optB88-vdW//rev-vdW-DF2 run on reaction MoH2(EtCp)2* + O* → MoH2(cyclo[C(CH2CH2)CHCHCHCH])(EtCp)* + OH* on Mo(110) (remark: this method puts whole depositions too far uphill) finished: ΔE of reaction with adsorbates at infinite separation = 0.67 eV
RPBE//rev-vdW-DF2 run on the reaction CCCHCO* → CHCC* + CO* on Ru(10-11) (remark: not checked against measurements) finished: ΔE of reaction with adsorbates at infinite separation = -0.86 eV
optB88-vdW//r2SCAN+rVV10 run on bare Cu(111), reaction Hf(NMe2)4 → Hf(NMe2)3* + NMe2* (Hf(NMe2)4 = tetrakis(dimethylamido)hafnium) at a full inhibitor layer of diethyl sulfide (bound by Et2S → C4H9S* + ½ H2; 2.7 per nm²), 1.48 nm² cell (remark: not checked against measurements; a product has no bond to the surface, and might desorb; the inhibitors move aside, over an unknown barrier) finished: reaction energy to the adsorbed products, relative to the separated reactants = 0.11 eV
optB88-vdW//r2SCAN+rVV10 run on amorphous SiO₂ surface with an OH density of 4.1 nm⁻², reaction C2H3O2* + NH3 → AcOH + NH2* at a full inhibitor layer of acetic acid (bound by AcOH + OH* → C2H3O2* + H2O; 3.4 per nm²), surface cell area 1.45 nm² (remark: r2SCAN+rVV10 missed its lab check on layers' densities and losses; one patch of a glass that a learned potential made; the slab has a lower form) finished: reaction energy to the adsorbed products, relative to the separated reactants = -0.17 eV, reaction energy from the separated reactants to the separated products = 0.58 eV, by-product desorption energy = 0.76 eV
optB88-vdW//r2SCAN+rVV10 run on native oxide of molybdenum, modeled as amorphous MoO₃ with 4.1 OH per nm², reaction O-H* + MoCl5 → O-MoCl4* + HCl at a full inhibitor layer of ethanol (bound by EtOH + OH* → C2H5O* + H2O; 3.4 per nm²), less one molecule per cell,, surface cell area 1.46 nm² (remark: not checked against measurements; one patch of a glass that a learned potential made; the separated products may be too high) finished: reaction energy from the separated reactants to the separated products = -0.88 eV
r2SCAN+rVV10//rev-vdW-DF2 run on reaction Al(CH3CH(CH2)CH3)3* + Ti(N(CH3)2)2Cl2* → Al(CH3CH(CH2)CH3)3Cl* + Ti(N(CH3)2)2Cl* on Al-terminated γ-TiAl(110) (remark: this method puts whole depositions too far uphill; the slab's lower magnetic state isn't used) finished: ΔE of reaction with adsorbates at infinite separation = 0.20 eV
r2SCAN+rVV10//rev-vdW-DF2 run on surface dissociation step SiClI₃* + * → SiI₃* + Cl* on Co/Si-terminated CoSi(100) (remark: not checked against measurements; an adsorbate has partly split; the slab's lower magnetic state isn't used) finished: ΔE of reaction with adsorbates at infinite separation = -0.20 eV
rev-vdW-DF2 run on reaction SiHN(C(CH3)(NCH(CH3)2))(CH(CH3)2)* → iPr-amd* + SiH* on Ni/Si-terminated NiSi(010) (axes b < a < c), iPr-amd: N,N'-diisopropylacetamidinate (remark: not checked against measurements) finished: ΔE of reaction with adsorbates at infinite separation = -0.68 eV